compound	system	method	remark	result
Ir replacing one Rh atom at a depth of 3.3 Å in Si-terminated RhSi(011) (MnP structure)	axes b < a < c	r2SCAN+rVV10 on rescaled rev-vdW-DF2 geometries	the same calculation in rev-vdW-DF2 missed its lab check on pure metals	ΔE_sub (Ir from Ir(s), Rh to Rh(s)) 0.20 eV
the reaction Mo(CH2CHCH2)Cp(CO)2* + H* → Mo(CH2CHCH2)(CO)2* + CpH* on Mo(110) precovered with 11.4 H per nm²	1.75 nm² cell	optB88-vdW//rev-vdW-DF2	the same calculation in rev-vdW-DF2 missed its lab check on clean surfaces' barriers; the barrier may be too high, as the path starts above the reactants' lowest state; only an estimate, as no saddle converged; the clean surface's cell may differ in width; the clean surface's value is doubtful; it binds differently on the clean surface	difference in gas-referenced transition-state energy between the covered and clean surfaces (covered − clean) 1.78 eV